[r2SCAN+rVV10] Pb3Zr2TiO9 (space group Pm) (remark: doubtful: it includes the strain energy of another functional's geometry): formation energy = -2.74 eV/atom
[DFT (PBE)] Al₂C₄Ta₃Ti₃ (space group P3̄m1, #164) (remark: doubtful: it includes the strain energy of another functional's geometry): formation energy = -0.78 eV/atom